the aqueous cleavage of the Nb-O bond of NbO(OH)2-ONbO(OH)2 (a cluster model of Nb2O5) by H3PO4, 3 further explicit waters, etchant at 1 mol/L, a path on which the metal first binds the new group; ωB97M-V/C-PCM//B3LYP-D4 (remark: this method missed its lab check; rough, as its top isn't a saddle; the metal has fewer neighbors than in many solids, so may react far more easily than its film; the metal may hold too few waters; ωB97M-V's barriers on metals are below measured ones; forms with a further bridge, which can be much lower, were left out); Gibbs energy barrier at 25 °C (largest rise from the reactants or any minimum reached first) 55.9 kJ/mol; log10 of the Eyring rate per bond in s⁻¹ (25 °C, 1 mol/L of etchant) 3.0
Al(CH2CHCH2) adsorbed on Al/Rh-terminated RhAl(110); rev-vdW-DF2; shortest bond from adsorbate Al to surface Rh 2.44 Å; shortest bond from adsorbate Al to surface Al 2.88 Å; longest C-H bond length within the adsorbate 1.10 Å; longest C-C bond length within the adsorbate 1.48 Å; Al-C bond length within the adsorbate 1.99 Å
an isolated pair of neutral Se and Ru atoms, lowest electronic state found, relative to the separate atoms; scalar-relativistic ωB97M-V (remark: not checked against measurements); interaction energy (0.7 Å apart) 698.5 eV; interaction energy (0.8 Å apart) 430.9 eV; interaction energy (0.9 Å apart) 271.7 eV; interaction energy (1 Å apart) 171.2 eV; interaction energy (1.1 Å apart) 106.6 eV; interaction energy (1.2 Å apart) 65.83 eV
aqueous-phase redox equilibrium [SbF2(OH)4]⁻ + 2 e⁻ + 2 H⁺ ⇌ [SbF2(OH)2]⁻ + 2 H2O; PBE0-D3(BJ)/SMD//B3LYP-D4 with no outer waters (remark: the same calculation in ωB97M-V/SMD missed its lab check; the method's mean absolute error on like measurements is 0.38 V); standard reduction potential vs SHE 0.56 V
glassy AlN, reaction Al-N + H2O → Al-OH + H-N of one molecule with one Al-N bond, at one 2.04 Å bond picked for a low transition state, with the attacked Al bonded to 4 N, and the leaving N to 4 Al at angles of 87°, 114° and 116° to the bond, with the molecule beside it, before it reacts; r2SCAN+rVV10 (remark: a learned potential made the glass); distance from the attacked Al to the leaving N 2.05 Å; distance from the attacked Al to the molecule's O 1.93 Å; distance from the molecule's O to the transferred H 1.00 Å; distance from the leaving N to the transferred H 2.65 Å
gaseous NbH2, name: niobium dihydride; PBE0-D3(BJ)//ωB97X-D3(BJ) (remark: not checked against measurements); adiabatic ionization energy (the cation is rearranged) 7.07 eV; vertical electron affinity 0.97 eV; adiabatic electron affinity 1.05 eV; anion vertical detachment energy 1.11 eV
gas-phase reaction ZnMeBr → ZnMe + Br; a collision-limit estimate on ωB97M(2)//PBE0-D3(BJ) (remark: not checked against measurements); log10 of an upper bound on the high-pressure rate constant in s⁻¹ (200 °C) -28.2; log10 of an upper bound on the high-pressure rate constant in s⁻¹ (300 °C) -20.4; log10 of an upper bound on the high-pressure rate constant in s⁻¹ (400 °C) -14.9
periclase (MgO), boron interstitial defect (B_i), +3 charge state, excluding phonon scattering by free carriers; r2SCAN + T-matrix and Boltzmann transport (remark: this method missed its lab check on dopants that give free carriers; the defect's scattering is probably a little low); threshold defect concentration (lowering the lattice thermal conductivity at 300 K by 10%) 1.7e+19 cm⁻³; threshold defect concentration (lowering the lattice thermal conductivity at 300 K by 50%) 2.5e+20 cm⁻³
4H-SiC, aluminum interstitial defect (Al_i), 4H phase, 1 × 10^20 cm^-3 of defects with charge +3, ignoring phonon scattering by free carriers; PBEsol (partly with r2SCAN force constants) + T-matrix and Boltzmann transport (remark: the same calculation in r2SCAN missed its lab check on dopants that give free carriers; the defect's scattering is probably a little low); mean phonon-defect scattering rate (2 THz) 0.14 ns⁻¹; mean phonon-defect scattering rate (3 THz) 0.77 ns⁻¹; mean phonon-defect scattering rate (4 THz) 2.8 ns⁻¹; mean phonon-defect scattering rate (6 THz) 26 ns⁻¹; mean phonon-defect scattering rate (8 THz) 160 ns⁻¹; mean phonon-defect scattering rate (12 THz) 210 ns⁻¹
polar o-HfO2 with 3.12% of the cations replaced by Ba and 1.56% of the O sites left vacant as compensation, (001) epitaxial film, biaxial strain of -3%, alloy modelled by one Hf31BaO63 SQS, spatially uniform switching where the spacer layers turn polar and the polar layers turn into spacers; HSE06 on r2SCAN+rVV10 geometries (remark: not checked against measurements); switching barrier 97.9 meV per formula unit
Ru(0001) with 1.0 Cl per nm² on its terrace, etch step *RuO3 + *Cl → RuO3Cl(g) (the Ru is an adatom, and takes Cl from the terrace), 1.01 nm² cell; RPBE//r2SCAN+rVV10 (remark: not checked against measurements; a higher saddle may lie on the way; a lower path may exist; a structure isn't fully relaxed; its electronic state is in doubt); reverse barrier (from the adsorbed products) 0.53 eV
a free-standing (100) film of 6 cation layers cut from brookite (Pbca) TiO2, indexed on a 9.2 × 5.4 × 5.1 Å cell, with 1 H2O taken up on each face per 28 Å² cell; r2SCAN+rVV10 (remark: not checked against measurements); effective coordination number in cation layer 1 (counted from the surface, mean of both faces) 4.8; effective coordination number in cation layer 2 (counted from the surface, mean of both faces) 5.9; effective coordination number in cation layer 3 (counted from the surface, mean of both faces) 5.8
non-crystalline In–Ga–Zn oxide with [In]:[Ga]:[Zn] = 1:1:2, O atom (bonded to 1 In and 2 Ga at 1.80 to 2.09 Å), undefected host, quenched structure no. 2; r2SCAN with semicore states (remark: such values missed their lab check; a learned potential made the glass); quadrupole coupling C_Q of ¹⁷O 3.88 MHz
B4 ZnO, niobium substituting for zinc (Nb_Zn), q = +3, without phonon-carrier scattering, orientational average; HSE06 (partly with r2SCAN force constants) + T-matrix and Boltzmann transport (remark: the same calculation in r2SCAN missed its lab check on dopants that give free carriers; the defect's scattering is probably a little low; the change in the bonds probably reaches beyond the atoms calculated); lattice thermal conductivity at 300 K (1e17 defects/cm³) 54.0 W/(m K); lattice thermal conductivity at 300 K (1e18 defects/cm³) 53.1 W/(m K); lattice thermal conductivity at 300 K (1e19 defects/cm³) 46.5 W/(m K); lattice thermal conductivity at 300 K (1e20 defects/cm³) 27.7 W/(m K); lattice thermal conductivity at 300 K (1e21 defects/cm³) 10.9 W/(m K)
otherwise clean, siloxane-terminated (0001) surface of α-quartz SiO2 at an adsorbed HBr coverage of 0.7 nm⁻², reaction HBr(g) → HBr(surface, split or whole), surface unit cell of 1.44 nm²; RPBE//r2SCAN+rVV10 (remark: not checked against measurements; a rebuilt layer, which a real surface needn't reach); mean reaction energy (from zero up to this coverage) -0.61 eV
reaction MoCp(CO)2(NO)* → Mo(cyclo[CCHCHCHCH])(CO)2(NO)* + H* on Mo(110) precovered with 1.7 (Cp) per nm², 1.75 nm² surface supercell; harmonic transition-state theory on optB88-vdW//rev-vdW-DF2 (remark: the same calculation in rev-vdW-DF2 missed its lab check on clean surfaces' barriers; an adsorbed state may be short-lived; it may split as it lands; the barrier may be too high, as the path starts above the reactants' lowest state; may be too fast, as any rise to the separated fragments isn't counted); log10 of the forward rate constant in s⁻¹ (200 °C) -11.7; log10 of the forward rate constant in s⁻¹ (300 °C) -7.5; log10 of the forward rate constant in s⁻¹ (400 °C) -4.5
0.25 ML O(fcc)/Ir(111)-(2×2), surface Ir atom (bonded to 9 Ir, and to O of the adsorbate; 1.2 Å below the adsorbate-free surface's top heavy atom) beside intact adsorbed SiMe3(OMe), coverage 0.98 × 10¹⁴ cm⁻²; PBEsol ΔSCF on r2SCAN+rVV10 geometries (remark: its lab check passed, but had no case like this; a bond of the surface opens); core-level Ir 4f7/2 binding energy (from the Fermi level, calibrated to one measured line) 60.66 eV; core-level Ir 4f7/2 binding-energy shift (relative to the substrate's own line) -0.15 eV
C (Fd-3m), Re on C's site; DD-RSH-CAM; distance from the Re atom to its nearest neighbour, C (charge +1) 1.83 Å; displacement of the Re atom from the lattice site (charge +1) 0.04 Å; distance from the Re atom to its nearest neighbour, C (charge 0) 1.83 Å; displacement of the Re atom from the lattice site (charge 0) 0.02 Å; distance from the Re atom to its nearest neighbour, C (charge -1) 1.83 Å; displacement of the Re atom from the lattice site (charge -1) 0.01 Å
free pair of neutral nickel and cesium atoms, unrestricted formalism, lowest electronic state obtained; scalar-relativistic r2SCAN; expectation value of S² (1.3 Å apart) 0.75; expectation value of S² (1.4 Å apart) 0.75; expectation value of S² (1.5 Å apart) 0.75; expectation value of S² (1.6 Å apart) 0.75; expectation value of S² (1.8 Å apart) 0.76; expectation value of S² (2 Å apart) 0.76
gas-phase ion-pair formation e⁻ + SeCl(NHMe) → SeCl⁻ + NHMe⁺ (rearranged) + e⁻; B2GP-PLYP-D3(BJ)//ωB97X-D3(BJ) (remark: not checked against measurements); thermochemical threshold energy at 0 K 6.06 eV
non-crystalline In–Ga–Zn oxide with [In]:[Ga]:[Zn] = 1:3:6, In atom (bonded to 5 O; 2.68 Å from the defect) at interstitial H (charge +1; as a hydroxyl; nearest metals Zn at 2.5 Å, Zn at 2.5 Å, In at 2.7 Å, Ga at 2.9 Å and Zn at 3.0 Å); r2SCAN (remark: not checked against measurements; a learned potential made the glass; the structure isn't a minimum in HSE06; without the cell's charged background, about 0.2 eV higher per unit of positive charge; with the core hole its sign may differ); initial-state In 1s binding-energy shift (relative to its element's mean in the defect-free film) 0.29 eV; initial-state In 1s binding-energy shift (relative to the same atom without the defect) 0.09 eV
Nb (Im-3m, cubic), interstitial nitrogen (N_i) diffusion, N in 4-fold Nb coordination at the rate-determining saddle point for three-dimensional diffusion; r2SCAN; shortest N-Nb distance 2.05 Å; distance of N from the nearest ideal Nb site 1.86 Å; length of N's hop 1.66 Å
GaN (wurtzite), Sc content 8.33% of cation sites, (0001) film under -3% biaxial strain, one quasirandom Ga44Sc4N48 supercell, lowest of the unconstrained polarization-reversal paths found, 48 f.u. reversed; PBEsol (remark: not checked against measurements); switching barrier 115.0 meV per formula unit
c-Si, substitutional chlorine atom (Cl_Si), charge +2, spin 1/2, about C2v symmetry, nucleus: Si with 4 Si at 2.35 to 2.36 Å, 5.68 Å from the atom with the most spin, mean of 2 alike; DD-PBE0 on HSE06 geometries (remark: the isotropic part lacks core polarization); isotropic ²⁹Si hyperfine coupling a -11.2 MHz; axial ²⁹Si hyperfine coupling b (A∥ = a + 2b) -0.49 MHz
a-Ga-Zn-O (cation ratio Ga:Zn = 1:2), O atom (bonded to 2 Ga and 2 Zn; 2.95 Å from the defect) at interstitial H (charge -1; as a hydroxyl; nearest metals Ga at 2.4 Å, Zn at 2.5 Å, Zn at 2.5 Å, Zn at 2.6 Å and Zn at 3.0 Å); r2SCAN (remark: such values missed their lab check; a learned potential made the glass; it may ionize in a larger cell; metals trap two of the electrons, and in HSE06 such forms are almost never as stable as charge +1); quadrupole coupling C_Q of ¹⁷O 2.39 MHz; field-gradient asymmetry η 0.48
Fd-3m Si_(1−x)Ga_x with x = 1.56% (7.7×10²⁰ substitutional Ga atoms per cm³), periodic dopants in the neutral charge state, lattice vectors of the r2SCAN-relaxed undoped host, spin-orbit effects omitted; TASK on r2SCAN geometries (remark: the same calculation in HSE06 missed its lab check); optical effective mass of the holes 0.334 m_e; unscreened plasma energy 1.79 eV
V2AlC MAX phase (P63/mmc), r2SCAN structure; r2SCAN; mean Fermi velocity 3.95 ×10⁵ m/s
non-crystalline In–Ga–Zn oxide with [In]:[Ga]:[Zn] = 3:1:2, In atom (bonded to 5 O at 2.09 to 2.23 Å), undefected host, quenched structure no. 3; r2SCAN with semicore states (remark: such values missed their lab check, which had only other elements; a learned potential made the glass; the sign means little, as η is near 1); quadrupole coupling C_Q of ¹¹⁵In -189 MHz
free pair of neutral carbon and calcium atoms, lowest electronic state found, interaction energy divided by the bare nuclear Coulomb repulsion; scalar-relativistic r2SCAN (remark: not checked against measurements); screening function (0.35 Å apart) 0.164; screening function (0.4 Å apart) 0.135; screening function (0.45 Å apart) 0.114; screening function (0.5 Å apart) 0.0969; screening function (0.6 Å apart) 0.0694; screening function (0.7 Å apart) 0.0470
CH3C(C)CH2 on Al-terminated Al3Ti(110); optB88-vdW//rev-vdW-DF2 (remark: the same calculation in rev-vdW-DF2 missed its lab check); formation energy (against CH4(g) and H2(g)) 3.70 eV
intermediate of the gas-phase silylation Pt(CH3)2(cod) + Si2H6 → Pt(SiH3)(CH3)(cod) + SiH3CH3, singlet, whose only reacting bonds are the old Pt-C and the new Pt-Si; cod: 1,5-cyclooctadiene; ωB97X-D3(BJ); Pt-C distance (bond that the reaction breaks) 2.18 Å; Pt-C Mayer bond order (bond that the reaction breaks) 0.81; Si-Si distance (bond that the reaction breaks) 3.04 Å; Si-Si Mayer bond order (bond that the reaction breaks) 0.13; Pt-Si distance (bond that the reaction forms) 2.39 Å; Pt-Si Mayer bond order (bond that the reaction forms) 0.80
Co adatom on free-standing graphene with a divacancy having 4 edge C atoms substituted by N; rev-vdW-DF2 on r2SCAN+rVV10 geometries (remark: the same calculation in r2SCAN+rVV10 missed its lab check); binding energy (at its deepest site, against the free atom, positive if bound) 7.78 eV; energy relative to an adatom on the pristine sheet (at its deepest site) -7.00 eV